Calculated properties

With r2SCAN + spin-orbit coupling, we obtain for MnNi5Se [P4/mmm] an orbital magnetic moment of manganese with spins along c of 0.013 μ_B and a Mn orbital magnetic moment (spin quantization axis along a) of 0.013 μ_B.
With r2SCAN, we obtain for YPtAl3 [I4mm] an EFG V_zz (Pt) of 2.45 ×10²¹ V/m² and an EFG asymmetry parameter η at the Pt site of 0.00.
With r2SCAN + spin-orbit coupling, we obtain for Co3NiAs4 [Pm] an orbital magnetic moment of nickel with spins along [1 0 0.14] of 0.002 μ_B and an orbital magnetic moment of nickel with spins along [−0.19 0 1] of 0.001 μ_B.
With r2SCAN + spin-orbit coupling, we obtain for Co2FeSe4 [C2/m] a magnetic anisotropy constant K of 0.22 MJ/m³ and a magnetocrystalline anisotropy energy of 0.17 meV per magnetic atom.
With HSE06 + spin-orbit coupling, we obtain for holes in CaBi2F12 [P-1] (remark: The holes are so heavy that they may hop rather than move in bands, which the calculation assumes) a peak relaxation-time-normalized power factor at room temperature of 6.2 ×10¹⁰ W/(m K² s), a peak relaxation-time-normalized power factor at 600 K of 6.5 ×10¹⁰ W/(m K² s) and a peak relaxation-time-normalized power factor at 900 K of 6.0 ×10¹⁰ W/(m K² s).
With r2SCAN, we obtain for Co2Ni2Pt [C2/m] an EFG asymmetry parameter η at the Ni site of 0.34.
With r2SCAN+U with HSE06's shift, we obtain for non-crystalline Bi–La–Nb–O (22.6 at.% Bi, 9.4 at.% La, 5.7 at.% Nb and 62.3 at.% O) (remark: a learned potential made the glass) a theoretical Tauc band gap of 3.293 eV and a refractive index at 633 nm of 2.276.
With r2SCAN, we obtain for Cu4AuGa [Pmmn] an EFG V_zz (Au) of 6.54 ×10²¹ V/m², an EFG asymmetry parameter η at the Au site of 0.30, a magnitude of the Au quadrupole coupling constant of 86.5 MHz and a maximum gold nuclear quadrupole resonance (NQR) frequency of 43.9 MHz.
Calculations on SnO(SO4) [C2/c] (T/K = 300) with r2SCAN yield a frequency at 50% cumulative lattice thermal conductivity for 100 nm grains of 74 cm^-1 and a frequency at 90% cumulative lattice thermal conductivity for 100 nm grains of 255 cm^-1.
With r2SCAN+rVV10, we obtain for the 197Au Mössbauer spectrum of SrGdAuTe3 [Cmcm] a quadrupole splitting ΔE_Q of Au of 0.73 mm/s, an EFG V_zz (Au) of 6.19 ×10²¹ V/m² and an EFG asymmetry parameter η at the Au site of 0.82.
Calculations on Na2RhO3 [C2/m] with HSE06 yield a highest Rh on-site moment magnitude within atom-centered spheres of 0.59 μ_B and a highest O on-site moment magnitude within atom-centered spheres of 0.11 μ_B.
Calculations on BaMgP2O7 [P21/c] (T/K = 300) with r2SCAN yield a κ_lat of 1.5 W m⁻¹ K⁻¹, a monoisotopic lattice thermal conductivity of 1.5 W m⁻¹ K⁻¹, a lattice contribution to the thermal diffusivity of 0.74 mm²/s and a heat-capacity-weighted anharmonic linewidth (% of frequency) of 3.0.
With r2SCAN with HSE06 band edges, we obtain for a substitutional Sb impurity at the Sn site (Sb_Sn) in SrSnO3 [Cmcm] (at the chemical potential limit most favorable to the defect) (remark: further charges may be stable) a formation energy (E_F = E_g/2) of -0.66 eV.
Calculations on Ca2CrNi3P4 [P-4m2] with r2SCAN + spin-orbit coupling yield a magnetic anisotropy constant K of 0.42 MJ/m³, a magnetocrystalline anisotropy energy of 0.39 meV per magnetic atom, a magnetic anisotropy field H_K of 5.0 T, a dimensionless magnetic hardness (κ) of 3.45 and a theoretical (BH)_max of 9 kJ/m³.
With r2SCAN, we obtain for Ba6PtAu2In [R3] an EFG V_zz (Pt) of -0.38 ×10²¹ V/m² and an EFG asymmetry parameter η at the Pt site of 0.00.
With r2SCAN + spin-orbit coupling, we obtain for Rb2Mn3O4 [C2/c] a magnetic anisotropy constant K of 0.036 MJ/m³.
Calculations on NaCa3IrO6 [R-3c] with r2SCAN yield a theoretical fundamental gap including spin–orbit effects of 0.35 eV.
With r2SCAN + spin-orbit coupling, we obtain for Fe2Zn [P-3m1] an orbital magnetic moment of iron with spins along c of 0.048 μ_B and a Fe orbital magnetic moment (spin quantization axis along a) of 0.046 μ_B.
Calculations on Y3AlC3 [Pmma] with r2SCAN + spin-orbit coupling (remark: The undoped crystal's own electrons and holes change the coefficient by 10 μV/K or more up to 10²¹ per cm³ at 300 K, up to 10²¹ at 600 K and up to 10²¹ at 900 K, and the second set's often at heavier doping and lower temperature too. Those values, of which some even have their sign reversed, hang on the overlap, and on giving electrons and holes the same relaxation time. r2SCAN can close a real gap. HSE06 gives these bands no gap) yield an intrinsic Seebeck coefficient along the c axis at room temperature of 6 μV/K, an intrinsic Seebeck coefficient along the c axis at 600 K of 6 μV/K and an intrinsic Seebeck coefficient along the c axis at 900 K of 3 μV/K.
With r2SCAN, we obtain for the 193Ir Mössbauer spectrum of LaScIr4 [F-43m] a quadrupole splitting ΔE_Q of Ir of -3.73 mm/s, an EFG V_zz (Ir) of -24.2 ×10²¹ V/m² and an EFG asymmetry parameter η at the Ir site of 0.00.
With r2SCAN shifted to the HSE06 gap, we obtain for Li4PtIrO6 [C2] an optical absorption coefficient for vertical transitions at a wavelength of 589 nm of 8.9 per μm.
With r2SCAN, we obtain for Sc4Pt2ZnGa [R-3m] an EFG V_zz (Pt) of -0.01 ×10²¹ V/m².
With r2SCAN, we obtain for L10 VIr [P4/mmm] a magnitude of the Ir quadrupole coupling constant of 205 MHz and a maximum iridium nuclear quadrupole resonance (NQR) frequency of 102 MHz.
With r2SCAN, we obtain for Rh3AuZn4 [Pmmm] a hyperbolic window width of 0.00 eV.
Calculations on Ra2SrPuO6 [P21/c] with r2SCAN yield a theoretical fundamental gap including spin–orbit effects of 1.41 eV.
Calculations on TaVRu [I4mm] with r2SCAN yield an asymptotic Curie temperature of 79 K.
Calculations on Mg4IrPt2 [R-3m] with r2SCAN yield an EFG V_zz (Ir) of -2.59 ×10²¹ V/m², an EFG asymmetry parameter η at the Ir site of 0.00, a magnitude of the Ir quadrupole coupling constant of 51.2 MHz, a maximum iridium nuclear quadrupole resonance (NQR) frequency of 25.6 MHz, an EFG V_zz (Pt) of 11.4 ×10²¹ V/m² and an EFG asymmetry parameter η at the Pt site of 0.00.
Calculations on electrons in Hf2TlC [P63/mmc] with HSE06 + spin-orbit coupling yield a 900 K Seebeck coefficient when doped to 1e+18 carriers per cubic centimeter of 8 μV/K, a 900 K Seebeck coefficient when doped to 1e+19 carriers per cubic centimeter of 8 μV/K, a 900 K Seebeck coefficient when doped to 1e+20 carriers per cubic centimeter of 8 μV/K and a 900 K Seebeck coefficient when doped to 1e+21 carriers per cubic centimeter of 5 μV/K.
With r2SCAN + spin-orbit coupling, we obtain for Ni2FeTe2 [P21/m] a magnetic anisotropy constant K of 0.97 MJ/m³, a magnetocrystalline anisotropy energy of 0.55 meV per magnetic atom, a magnetic anisotropy field H_K of 6.4 T, a dimensionless magnetic hardness (κ) of 2.89 and a theoretical (BH)_max of 29 kJ/m³.
With r2SCAN+rVV10 shifted to the HSE06 gap, we obtain for C11H8Br2 [P21] an Abbe number of 8.1.
Calculations on Ag2CuAsO4 [P1] with r2SCAN yield a root mean square displacement (RMSD) of Ag along the crystallographic a axis at 298 K of 0.130 Å, a r.m.s. amplitude of vibration of silver parallel to the b axis at 298 K of 0.127 Å, a root-mean-square displacement of silver along the c axis at 298 K of 0.145 Å, a root mean square displacement (RMSD) of Cu along the crystallographic a axis at 298 K of 0.110 Å, a r.m.s. amplitude of vibration of copper parallel to the b axis at 298 K of 0.111 Å and a root-mean-square displacement of copper along the c axis at 298 K of 0.120 Å.
Calculations on K6Br5 [C2/m] with r2SCAN+rVV10 yield a n(K 3p) per atom summed over filled states of 5.9, a VBM-referenced center of mass of the occupied K 3p partial DOS of -15.71 eV, a n(Br 4p) per atom summed over filled states of 5.8 and a VBM-referenced center of mass of the occupied Br 4p partial DOS of -4.72 eV.